{"compound": "SrZnAs₀.₅Sb₀.₅F", "space_group": "P4/nmm", "system": "random substitutional alloy", "method": "DFT-HSE06", "bandgap calculated with spin–orbit coupling (SOC) [eV]": 0.85, "calculated band-gap bowing [eV]": 0.14}
{"compound": "ZrAuGa", "space_group": "P6₃/mmc", "method": "DFT-r2SCAN", "absolute local spin moment on Zr including SOC [μB]": 0.21}
{"compound": "Ti₃AlC₄", "space_group": "Pm-3m", "system": "dilute O replacing C (O_{C})", "method": "DFT-r2SCAN", "remark": "with a chemical potential of 0.0 eV for the replaced atom", "impurity solution energy relative to its pure element [eV]": -6.49}
{"compound": "SrZnTeO5", "space_group": "C2/c", "system": "(110) surface, ending in SrO over Zn, from the bulk band edges", "method": "DFT-HSE06", "EA [eV]": 3.1}
{"compound": "SrTiO3", "space_group": "Imma", "system": "interstitial Ti, in the growth that favours it most", "method": "r²SCAN with HSE06 band edges", "remark": "further charges may be stable; By its imaginary polar vibration the perfect crystal would distort at 0 K, and these numbers are for the undistorted form", "defect formation energy ΔHD,q (q = +4, EF = EV) [eV]": -8.35, "defect formation energy ΔHD,q (q = +3, EF = EV) [eV]": -5.71}
{"compound": "LaAuGa", "space_group": "Imm2", "system": "(001) surface, ending in half a plane of Au over 2 Ga", "method": "DFT-r2SCAN", "work function φ [eV]": 4.3}
{"compound": "RuSi₄P₄", "space_group": "P1", "system": "N replacing P (N_{P}), 1a (0.77, 0.64, 0.56)", "method": "r²SCAN with HSE06 band edges", "remark": "further charges may be stable", "emission FWHM at 300 K for hole capture in charge state -2 [eV]": 0.48}
{"compound": "MgPd5Te", "space_group": "P4/mmm", "system": "(100) surface, ending in MgPd2 over Pd3Te and, on the other side, ending in Pd3Te over MgPd2", "method": "DFT-r2SCAN", "average surface energy [J m⁻²]": 1.28, "isotropic part of the mean tensile surface stress [N/m]": 1.1}
{"compound": "KGdW (KGdW₂O₈)", "space_group": "C2/c", "system": "(11-1) face, top layer O, then K, from the bulk band edges", "method": "DFT-HSE06", "ionization energy [eV]": 8.2}
{"compound": "YAl₃N₄", "space_group": "Cm", "system": "N vacancy defect (Vac_{N}), 2a (0.57, 0, 0.27)", "method": "DFT-HSE06", "remark": "further charges may be stable", "PL FWHM (300 K, electron capture, initial charge +2) [eV]": 0.54}
{"compound": "orthorhombic LaInO3", "space_group": "Pnma", "system": "La vacancy, in the growth that favours it most", "method": "r²SCAN with HSE06 band edges", "remark": "further charges may be stable", "formation energy ΔEf with the Fermi level at the center of the bandgap [eV]": 2.30}
{"compound": "lanthanum magnesium titanate (La₂MgTiO₆)", "space_group": "P2₁/c", "system": "N replacing O (N_{O}), crystallographic site 4e, x/a = 0.26, y/b = 0.71, z/c = 0.04", "method": "r²SCAN with HSE06 band edges", "remark": "further charges may be stable", "number of unpaired electrons (q = +3)": 0.00, "number of unpaired electrons (q = +2)": 1, "number of unpaired electrons (q = 0)": 1, "number of unpaired electrons (q = -1)": 0.00}